First-principles data

| crystal | symmetry | system | functional | elastic Debye temperature [K] |
|---|---|---|---|---|
| LaCePt$_{8}$ | P4/nmm, No. 129 | superlattice with a 2 + 2 repeat | DFT (PBEsol) | 164.3 |
| CoAg$_{2}$NiAl$_{4}$ | Pmmm, No. 47 | - | MACE-MPA-0 (machine-learned potential) | 356.6 |
| Si$_{2}$SnGe | P$\bar{4}$m2, No. 115 | superlattice with a 1 + 1 repeat | GFN1-xTB (tight binding) | 286.2 |
| ZnGaPO | Pmc2$_{1}$, No. 26 | - | MACE-MPA-0 (machine-learned potential) | 358.3 |
| HfPtCo$_{2}$Ni$_{2}$ | Imm2, No. 44 | superlattice with a 1 + 1 repeat | SevenNet-0 (machine-learned potential) | 305.9 |
| Hf$_{3}$Zr$_{3}$Pt$_{4}$Ni$_{2}$ | Pm, No. 6 | superlattice with a 1 + 1 repeat | SevenNet-l3i5 (machine-learned potential) | 186.1 |
| Rb$_{2}$Zn$_{2}$AsP | P$\bar{3}$m1, No. 164 | superlattice with a 2 + 2 repeat | DFT (r2SCAN) | 277.8 |
| Sc$_{2}$VPO$_{8}$ | I$\bar{4}$m2, No. 119 | superlattice with a 1 + 1 repeat | CHGNet 0.3.0 (machine-learned potential) | 535.3 |
| Ca$_{4}$AgAuN$_{2}$ | Amm2, No. 38 | superlattice with a 1 + 1 repeat | PET-OMAD-S (machine-learned potential) | 308.3 |
| Pd$_{4}$Au | Immm, No. 71 | - | MACE-MPA-0 (machine-learned potential) | 246.4 |
| Ba2Mg2BiSbH2 | P4mm | 1 + 1 superlattice | PET-OMat-S (machine-learned potential) | 214.3 |
| Zr$_{4}$TeSe | C2/m, No. 12 | - | SevenNet-0 (machine-learned potential) | 241.7 |
| RhLi$_{2}$Ga | P2$_{1}$/m, No. 11 | - | PET-OMAD-S (machine-learned potential) | 318.7 |
| MoWSiGe3 | Cm | 2 + 2 superlattice | DFT (r2SCAN) | 547.1 |
| Ca$_{2}$SiGeO$_{6}$ | R$\bar{3}$m, No. 166 | superlattice with a 2 + 2 repeat | DFT (PBEsol) | 843.1 |
| MoCoNi3 | Cm | - | MACE-MPA-0 (machine-learned potential) | 480.0 |
| CoFe$_{3}$PdNi | Pm, No. 6 | - | PET-OMat-S (machine-learned potential) | 382.8 |
| Al$_{2}$AsP | P$\bar{6}$m2, No. 187 | superlattice with a 3 + 3 repeat | DFT (r2SCAN) | 436.3 |
| MgHfZr | P2/m, No. 10 | superlattice with a 1 + 1 repeat | DFT (PBEsol) | 299.6 |
| FeCoNiPt | Pmm2, No. 25 | superlattice with a 1 + 1 repeat | EAM (force field) | 294.5 |
| RhSnPb | Cmce, No. 64 | superlattice with a 1 + 1 repeat | MACE-MPA-0 (machine-learned potential) | 208.2 |
| InGaP$_{2}$ | P3m1, No. 156 | superlattice with a 2 + 2 repeat | DFT (r2SCAN) | 357.6 |
| Cu$_{2}$InAlS$_{2}$Te$_{2}$ | P1, No. 1 | - | PET-MAD-S 1.6 (machine-learned potential) | 255.6 |
| AlAg | P-6m2 | 1 + 1 superlattice | hybrid DFT (HSE06) | 312.2 |